Calculated properties

At the LAK on r2SCAN geometries level, heavily antimony-doped 3C-SiC (F-43m, doping concentration 1.8×10²¹ cm⁻³, 3.7% C-site substitution) (periodically doped with neutral impurities, r2SCAN cell parameters from before doping, excluding SOC) (remark: not checked against measurements; the valence band edge is ill-defined) shows a theoretical mean energy of the Sb p level in the gap (above the valence band edge) of 0.39 eV, a theoretical bottom of the Sb p level in the gap (above the valence band edge) of -0.06 eV, a theoretical top of the Sb p level in the gap (above the valence band edge) of 0.78 eV, a fractional occupation of the Sb p impurity level within the gap of 100 % and a share on Sb of the Sb p level in the gap of 33 %.
At the TASK on r2SCAN geometries level, Sb-doped 3C-SiC (F-43m, 7.6×10²⁰ cm⁻³, 1.56% of C sites substituted) (periodically doped with neutral impurities, r2SCAN cell parameters from before doping, excluding SOC) (remark: not checked against measurements; the valence band edge is ill-defined) shows a theoretical mean energy of the Sb p level in the gap (above the valence band edge) of 0.15 eV, a theoretical bottom of the Sb p level in the gap (above the valence band edge) of -0.49 eV, a theoretical top of the Sb p level in the gap (above the valence band edge) of 0.37 eV, a fractional occupation of the Sb p impurity level within the gap of 100 % and a share on Sb of the Sb p level in the gap of 27 %.